When the ZnSnSbAs(0001) surface (R3m, no. 160) (outermost layer Sb, subsurface Sn) is calculated with r2SCAN+rVV10, the work function Φ is 4.90 eV.
We ran r2SCAN+rVV10 with HSE06 band edges on Se_S in ordered SiSe0.5S1.5 (Cm, no. 8) (2a position (0.62, 0, 0.32), optimal growth conditions for forming this defect) and found that its formation energy at the VBM for charge state +1 is -0.17 eV and its formation energy at the VBM for charge state 0 is 0.02 eV.